At the MACE-MPA-0 (machine-learned potential) level, Mg3Zr2O7 (I4/mmm, tetragonal) shows a formation energy per atom of -2.61 eV/atom.
According to PW91, PdFe3 (C2/m, monoclinic) (remark: not the ground state; doubtful: it includes the strain energy of another functional's geometry) has a formation energy per atom of 0.17 eV/atom.
At the r2SCAN meta-GGA level, TaMoS2Se2 (P-6m2) (remark: doubtful: it includes the strain energy of another functional's geometry) shows a formation energy per atom of -0.96 eV/atom.
According to DFT-LDA, Pb2HfTiO6 (R3m) (remark: doubtful: it includes the strain energy of another functional's geometry) has a formation energy per atom of -2.76 eV/atom.
At the PET-MAD-S 1.6 (machine-learned potential) level, VSiC2 (P3m1) shows a formation energy per atom of -0.14 eV/atom.
At the MACE-MPA-0 (machine-learned potential) level, Zn2PbSn (Pm, monoclinic) (remark: doubtful) shows a formation energy per atom of 0.09 eV/atom.
At the rev-vdW-DF2 level, Ge2BiAsTe5 (P3m1, trigonal) shows a formation energy per atom of -0.10 eV/atom.
At the DFT-LDA level, GaAlAs2 (P3m1, trigonal) shows a formation energy per atom of -0.39 eV/atom.
According to r2SCAN meta-GGA, TaW2MoP4 (Amm2, orthorhombic) has a formation energy per atom of -0.64 eV/atom.
At the DFT (PBE) level, La2LuScO6 (Pm) (remark: doubtful: it includes the strain energy of another functional's geometry) shows a formation energy per atom of -3.48 eV/atom.
According to SevenNet-l3i5 (machine-learned potential), Zn4SnSiO8 (F-43m, cubic) has a formation energy per atom of -1.64 eV/atom.
At the DFT (PBEsol) level, KYCo2O6 (P4/mmm, tetragonal) shows a formation energy per atom of -1.68 eV/atom.
At the PET-OMAD-S (machine-learned potential) level, TiSi5C6 (P3m1) shows a formation energy per atom of -0.20 eV/atom.
At the RPBE level, Pd3AuInSn (P3m1, trigonal) shows a formation energy per atom of -0.41 eV/atom.
According to DFT (PBEsol), BiGaO3 (Imma) has a formation energy per atom of -1.58 eV/atom.
At the DFT (PBE) level, LiTi2Te4 (Fd-3m) shows a formation energy per atom of -0.71 eV/atom.